atomic Cl adsorbed on fluorinated anatase TiO2(101), with 5.2 terminal F and 5.2 bridging F per nm², 0.86/nm² coverage
functional: r²SCAN+rVV10
net atoms-in-molecules (Bader) charge on the adsorbate: 0.01 e
E_vac(after adsorption) − E_vac(before adsorption): 0.02 eV
absolute net spin population of the adsorbate from Hirshfeld analysis: 0.96 μ_B

CH3CHCC on the mixed cobalt/silicon-terminated CoSi2 (110) surface
functional: rev-vdW-DF2
net QTAIM charge on the adsorbate: -1.93 e
work-function difference between the surface with and without the adsorbate, one adsorbate per 1.21 nm²: -0.24 eV
highest-frequency harmonic mode of the adsorbate: 3001 cm^-1

InCl3 on the bare p(2×2)-reconstructed Si(100) surface with buckled dimers, molecular adsorbate, areal density 0.85 nm⁻²
functional: r²SCAN+rVV10
remark: partly dissociated, with a bond stretched by over 18%; at best metastable, as a reacted form is lower in r2SCAN+rVV10; some Bader basins are ill defined
net atoms-in-molecules (Bader) charge on the adsorbate: -1.06 e

C2H4 adsorbed on Rh(111) precovered with 4.0 CH per nm², 1.01 nm² cell
functional: rev-vdW-DF2
net QTAIM charge on the adsorbate: -0.04 e
change in surface work function after adsorption: -0.36 eV
highest-frequency harmonic mode of the adsorbate: 3108 cm^-1

Pt(MeCp)(CH2)(CH3)2 adsorbed on Pt(111)
functional: rev-vdW-DF2
net QTAIM charge on the adsorbate: 0.28 e
work-function difference between the surface with and without the adsorbate, one adsorbate per 1.69 nm²: -1.09 eV
highest-frequency harmonic mode of the adsorbate: 3054 cm^-1

CH2CHCHCH2O/Ru(10-15)
functional: rev-vdW-DF2
net QTAIM charge on the adsorbate: -0.67 e
work-function difference between the surface with and without the adsorbate, one adsorbate per 1.35 nm²: -0.29 eV
highest-frequency harmonic mode of the adsorbate: 3058 cm^-1

pyrrole adsorbed on α-cristobalite SiO2(101) with 4.9 single silanols per nm², molecular adsorbate, areal density 0.61 nm⁻²
functional: r²SCAN+rVV10
net atoms-in-molecules (Bader) charge on the adsorbate: 0.05 e
E_vac(after adsorption) − E_vac(before adsorption): -0.06 eV

Ti(OiPr)4 adsorbed on a free monolayer of MoS2, molecular adsorbate, areal density 0.72 nm⁻²
functional: r²SCAN+rVV10
net atoms-in-molecules (Bader) charge on the adsorbate: 0.00 e
E_vac(after adsorption) − E_vac(before adsorption): -0.60 eV

cyclo[CCHCHCHCH] adsorbed on Si-terminated C54-TiSi2(111) precovered with 8.8 Si per nm², 1.36 nm² surface supercell
functional: rev-vdW-DF2
net QTAIM charge on the adsorbate: -1.21 e
change in surface work function after adsorption: -0.29 eV
highest-frequency harmonic mode of the adsorbate: 3133 cm^-1

SiFN(CH3)2 adsorbed on Si-terminated NiSi2(111)
functional: rev-vdW-DF2
net QTAIM charge on the adsorbate: -0.24 e
work-function difference between the surface with and without the adsorbate, one adsorbate per 1.15 nm²: -0.51 eV
highest-frequency harmonic mode of the adsorbate: 3023 cm^-1

HCOOH on bare tetragonal rutile SnO2(110), molecular adsorbate, areal density 0.78 nm⁻²
functional: r²SCAN+rVV10
remark: at best metastable, as a reacted form is lower in r2SCAN+rVV10
net atoms-in-molecules (Bader) charge on the adsorbate: 0.08 e
E_vac(after adsorption) − E_vac(before adsorption): -0.92 eV

BH3 on the (110) surface of molybdenum precovered with 10.7 fluorine atoms per nm², 1.12 nm² surface supercell
functional: rev-vdW-DF2
remark: the layer rearranges into a higher form than its reference, and a lower one may exist; the layer has a lower arrangement that the search missed
net QTAIM charge on the adsorbate: -0.63 e
change in surface work function after adsorption: 0.36 eV
highest-frequency harmonic mode of the adsorbate: 2470 cm^-1

CHNH adsorbed on Si-terminated ZrSi2(021) (axes c < a < b)
functional: rev-vdW-DF2
net QTAIM charge on the adsorbate: -0.83 e
work-function difference between the surface with and without the adsorbate, one adsorbate per 0.92 nm²: -0.67 eV
highest-frequency harmonic mode of the adsorbate: 3334 cm^-1

Ir(acac)(CO)2 adsorbed on Ir(111) precovered with 2.5 acac per nm², 1.61 nm² cell, acac: acetylacetonate
functional: rev-vdW-DF2
net QTAIM charge on the adsorbate: -0.47 e
change in surface work function after adsorption: -0.38 eV
highest-frequency harmonic mode of the adsorbate: 3099 cm^-1

Ir(CH2CHCH2)(CO) on the Si-terminated IrSi(011) surface (axes b < a < c)
functional: rev-vdW-DF2
net QTAIM charge on the adsorbate: -0.96 e
work-function difference between the surface with and without the adsorbate, one adsorbate per 1.57 nm²: -0.28 eV
highest-frequency harmonic mode of the adsorbate: 3099 cm^-1

Zr(NEtMe)4 adsorbed on bare MgO(100), molecular adsorbate, areal density 0.71 nm⁻²
functional: r²SCAN+rVV10
net atoms-in-molecules (Bader) charge on the adsorbate: -0.25 e
E_vac(after adsorption) − E_vac(before adsorption): -0.08 eV